Calculated properties

We ran ωB97M-V/SMD//B3LYP-D4 with 12 explicit outer waters on aqueous [Cu(SO3)(H2O)2]⁻ (trigonal planar, singlet, ligand bound by 1 S; ligand, in any protonation state: sulfite) and found that its net IAO charge on the outer-sphere waters is -0.32 e.
We ran ωB97M-V/SMD//B3LYP-D4 with 12 explicit outer waters on GaCl$_3$(OH)⁻ (aq) (tetrahedral, singlet) and found that its net IAO charge on the outer-sphere waters is -0.18 e.
When [Ta(C$_6$H$_5$O)(OH)$_4$(H$_2$O)]⁰(aq) (octahedral, singlet, ligand bound by 1 phenolic O; ligand, in any protonation state: phenolate) is calculated with ωB97M-V/SMD//B3LYP-D4 with 12 explicit outer waters, the net IAO charge on the outer-sphere waters is 0.17 e.
We ran ωB97M-V/SMD//B3LYP-D4 with 12 explicit outer waters on aqueous [Ta(C2H3O2)(OH)5]⁻ (octahedral, singlet, ligand bound by 1 carboxyl O; ligand, in any protonation state: acetate) and found that its net IAO charge on the outer-sphere waters is -0.22 e.
We ran ωB97M-V/SMD//B3LYP-D4 with 12 explicit outer waters on aqueous [Cu(C2H4NO2)(H2O)] (T-shaped, singlet, ligand bound by 1 amine N and 1 carboxyl O; ligand, in any protonation state: glycinate) and found that its net IAO charge on the outer-sphere waters is -0.10 e.
When [Co(P$_2$O$_7$)(H$_2$O)$_4$]²⁻ in aqueous solution (octahedral, quartet, ligand bound by 2 phosphoryl O; ligand, in any protonation state: pyrophosphate) is calculated with ωB97M-V/SMD//B3LYP-D4 with 12 explicit outer waters, the net IAO charge on the outer-sphere waters is -0.47 e.
When [La(C$_2$O$_4$)(H$_2$O)$_6$]⁺ in aqueous solution (dodecahedral, singlet, ligand bound by 2 carboxyl O; ligand, in any protonation state: oxalate) is calculated with ωB97M-V/SMD//B3LYP-D4 with 12 explicit outer waters, the net IAO charge on the outer-sphere waters is 0.44 e.
When Ru(C$_6$H$_5$O$_7$)(OH)(H$_2$O)$_2$⁻ (aq) (octahedral, doublet, ligand bound by 1 alcohol O and 2 carboxyl O, protonated at carboxyl O; ligand, in any protonation state: citrate) is calculated with ωB97M-V/SMD//B3LYP-D4 with 12 explicit outer waters, the net IAO charge on the outer-sphere waters is -0.20 e.